Simulation summary

Calculations on CsSb2Br7 (I4/mmm) with r²SCAN yield an optical dielectric constant calculated with r2SCAN of 10.15.
Calculations on ThGa2 (I41/amd) with PBEsol yield a λ⟨ω²⟩ of 14 meV² and an ω_log of 12.2 meV.